{"formula": "CsCl-type RuAl(110) / Cl (3.2 atoms/nm²) / CsCl-type RuAl(110) stack", "case": "listed from the bottom up, close-packed rows parallel", "xc": "r2SCAN", "remark": "an idealized interface", "σ_Bader(Cl) [e/nm²]": -2.2}